r²SCAN gives ZnSc<sub>2</sub>Ga<sub>2</sub>O<sub>7</sub> in R3m a magnetic moment of 0.0 μ_B/atom.